Calculations on Sr2MgV2O8 (space group R-3m) with WC (remark: doubtful: it includes the strain energy of another functional's geometry) yield an E_mix (ref. Sr₃V₂O₈ and Mg₃V₂O₈, both R3̄m) of 91.25 meV/atom.